| Formula | System | Method | Remark | Result |
|---|---|---|---|---|
| amorphous In-Ga oxide (In:Ga = 1:5) | Ga atom (bonded to 4 O; 3.67 Å from the defect) at an O vacancy (charge +2; the missing O was bonded to 1 In and 2 Ga; nearest metals Ga at 2.1 Å, In at 2.3 Å, Ga at 3.1 Å, Ga at 3.5 Å and In at 3.6 Å) | DFT (r2SCAN) | such values missed their lab check; a learned potential made the glass | ⁷¹Ga quadrupolar coupling constant C_Q 13.2 MHz; ηQ 0.82 |
| a-GaZnO (Ga:Zn = 5:1) | Ga atom (bonded to 4 O at 1.80 to 1.88 Å), sample 6, generated by quenching, no defect introduced | LAK on r²SCAN geometries | such values missed their lab check; a learned potential made the glass | ⁷¹Ga quadrupolar coupling constant C_Q -11.6 MHz |
| a-GaZnO (Ga:Zn = 2:1) | Ga atom (bonded to 4 O; 3.11 Å from the defect) at interstitial H (charge -1; as H on metal; nearest metals Ga at 1.5 Å, Ga at 2.5 Å, Ga at 2.8 Å, Ga at 3.0 Å and Ga at 3.1 Å) | DFT (r2SCAN) | such values missed their lab check; a learned potential made the glass; usually not the lowest form at this charge | ⁷¹Ga quadrupolar coupling constant C_Q -14.1 MHz; ηQ 0.47 |
| a-InGaO (In:Ga = 2:1) | Ga atom (bonded to 5 O; to 6 O without the defect; 2.09 Å from the defect) at an O vacancy (charge 0; the missing O was bonded to 1 In and 2 Ga; nearest metals Ga at 1.5 Å, In at 2.1 Å, Ga at 2.1 Å, In at 3.0 Å and In at 3.5 Å) | DFT (r2SCAN) | such values missed their lab check; a learned potential made the glass | ⁷¹Ga quadrupolar coupling constant C_Q -18.0 MHz; ηQ 0.54 |
| amorphous phase of In-Ga-Zn-O with 1:4:1 cation stoichiometry | Ga atom (bonded to 5 O; 3.13 Å from the defect) at an O vacancy (charge +2; the missing O was bonded to 1 In, 1 Ga and 1 Zn; nearest metals Ga at 2.0 Å, Zn at 2.3 Å, In at 2.8 Å, Ga at 3.1 Å and Zn at 3.1 Å) | HSE06 on r²SCAN geometries | such values missed their lab check; a learned potential made the glass; includes a lasting rearrangement of the glass | ⁷¹Ga quadrupolar coupling constant C_Q 16.8 MHz |
| Ga2O3 in the amorphous phase | Ga atom (bonded to 4 O; 2.94 Å from the defect) at interstitial H (charge -1; as a hydroxyl; nearest metals Ga at 2.4 Å, Ga at 2.5 Å, Ga at 2.7 Å, Ga at 2.7 Å and Ga at 2.8 Å) | DFT (r2SCAN) | such values missed their lab check; a learned potential made the glass; metals trap two of the electrons; the sign means little, as η is near 1 | ⁷¹Ga quadrupolar coupling constant C_Q 20.2 MHz; ηQ 0.96 |
| a-InGaO (In:Ga = 1:2) | Ga atom (bonded to 4 O at 1.82 to 1.84 Å), sample 8, generated by quenching, no defect introduced | r²SCAN with semicore states | such values missed their lab check; a learned potential made the glass | ⁷¹Ga quadrupolar coupling constant C_Q -9.7 MHz |
| a-GaZnO (Ga:Zn = 1:1) | Ga atom (bonded to 4 O; 2.58 Å from the defect) at interstitial H (charge +1; as a hydroxyl; nearest metals Zn at 2.5 Å, Ga at 2.5 Å, Ga at 2.5 Å, Ga at 2.6 Å and Zn at 2.8 Å) | LAK on r²SCAN geometries | such values missed their lab check; a learned potential made the glass; includes a lasting rearrangement of the glass | ⁷¹Ga quadrupolar coupling constant C_Q 9.0 MHz |
| amorphous phase of In-Ga-Zn-O with 2:3:1 cation stoichiometry | Ga atom (bonded to 4 O at 1.83 to 1.93 Å) (the lower in coupling of 2 such), sample 4, generated by quenching, no defect introduced | LAK on r²SCAN geometries | such values missed their lab check; a learned potential made the glass; the sign means little, as η is near 1 | ⁷¹Ga quadrupolar coupling constant C_Q 14.8 MHz |
| amorphous phase of In-Ga-Zn-O with 1:3:6 cation stoichiometry | Ga atom (bonded to 5 O at 1.85 to 2.04 Å), sample 8, generated by quenching, no defect introduced | LAK on r²SCAN geometries | such values missed their lab check; a learned potential made the glass | ⁷¹Ga quadrupolar coupling constant C_Q -18.8 MHz |
| amorphous phase of In-Ga-Zn-O with 1:3:2 cation stoichiometry | Ga atom (bonded to 4 O; 3.81 Å from the defect) at an O vacancy holding one H (charge -1; as H on metal; the missing O was bonded to 2 Ga and 1 Zn; nearest metals Ga at 1.6 Å, Zn at 1.7 Å, Ga at 1.9 Å, Ga at 2.9 Å and Zn at 3.4 Å) | HSE06 on r²SCAN geometries | such values missed their lab check; a learned potential made the glass; it may ionize in a larger cell; metals trap two of the electrons, and in HSE06 such forms are almost never as stable as charge +1 | ⁷¹Ga quadrupolar coupling constant C_Q -18.1 MHz |
| amorphous Ga-Zn oxide (Ga:Zn = 1:2) | Ga atom (bonded to 4 O at 1.84 to 1.86 Å), defect-free, quenched sample 4 | LAK on r²SCAN geometries | such values missed their lab check; a learned potential made the glass | ⁷¹Ga quadrupolar coupling constant C_Q 10.2 MHz |